Compound	System	Theory	Remark	Burstein–Moss shift of the undoped host at the same electron concentration in the rigid-band approximation [eV]	Electron optical mass (pristine host, rigid-band model, same carrier concentration) [m₀]	Unscreened plasma frequency ħω_p (rigid-band model of the undoped host, same electron density) [eV]
bulk ZnO (P63mc) in which fluorine occupies 2.78% of the oxygen positions (impurity density 1.2×10²¹ cm⁻³)	neutral dopants in a periodic supercell, undoped r2SCAN lattice parameters, without SOC	TASK on r2SCAN geometries	the same calculation in HSE06 missed its lab check	1.281	0.460	1.88
InGaZnO$_4$ (space group R3m) doped with 3.1×10²¹ cm⁻³ Hf on 25% of the Ga sites	Ga and Zn ordered into separate layers, periodic impurities in the neutral charge state, lattice vectors from r2SCAN before doping, SOC off	LAK on r2SCAN geometries	the same calculation in HSE06 missed its lab check	1.960	0.646	2.56
GaAs (F-43m) with Ge on 3.12% of the Ga sites (6.9×10²⁰ cm⁻³)	periodic array of neutral dopants, at the undoped r2SCAN lattice, no spin-orbit coupling	DFT (r2SCAN)	the same calculation in HSE06 missed its lab check	0.798	0.198	2.19
InGaZnO$_4$ (space group R3m) doped with 1.4×10²¹ cm⁻³ Ge on 11.1% of the Zn sites	Ga and Zn ordered into separate layers, periodic impurities in the neutral charge state, lattice vectors from r2SCAN before doping, SOC off	LAK on r2SCAN geometries	the same calculation in HSE06 missed its lab check	1.854	0.627	2.45